First-principles data

At the r2SCAN+rVV10 level, the etch step (*N)2(*NH)Si(OCH3) + H2O(g) → (*N)2(*NH)Si(OH) + CH3OH(g) (H2O replacing OCH3) on β-Si<sub>3</sub>N<sub>4</sub>(0001) with NH<sub>2</sub> and NH coverages of 6.0 and 6.0 nm⁻² (A<sub>cell</sub> = 1.50 nm²) shows a Si-O distance at the transition state (a bond that the reaction forms) of 1.96 Å, a O-H distance at the transition state (a bond that the reaction forms) of 1.17 Å, a scissile O–H bond length in the transition structure of 1.19 Å, a scissile Si–O bond length in the transition structure of 2.15 Å and a lower limit for the imaginary reaction-coordinate frequency of the activated complex of 443 cm⁻¹. At the r2SCAN+rVV10 level, the etch step (*O)3SiF + H2O(g) → (*O)2SiF(OH) + *OH (H2O breaking the Si-O back bond; biaxially strained by +4%) on α-cristobalite SiO2(101) with 4.9 single silanols per nm² (1.76 nm² cell) (remark: the reference surface relaxed to a lower form) shows a Si-O distance at the transition state (a bond that the reaction forms) of 1.78 Å, a O-H distance at the transition state (a bond that the reaction forms) of 1.28 Å, a scissile O–H bond length in the transition structure of 1.15 Å, a scissile Si–O bond length in the transition structure of 1.87 Å and a lower limit for the imaginary reaction-coordinate frequency of the activated complex of 917 cm⁻¹. According to r2SCAN+rVV10, the etch step (*Si)(*SiF)2SiF + H2O(g) → (*Si)(*SiF)2Si(OH) + HF(g) (H2O replacing F) on F-covered Si(110) with one adatom bound to each topmost Si (A<sub>cell</sub> = 1.25 nm²) has a Si-O distance at the transition state (a bond that the reaction forms) of 1.82 Å, a F-H distance at the transition state (a bond that the reaction forms) of 1.41 Å, a scissile O–H bond length in the transition structure of 1.05 Å, a scissile Si–F bond length in the transition structure of 2.21 Å and a lower limit for the imaginary reaction-coordinate frequency of the activated complex of 272 cm⁻¹.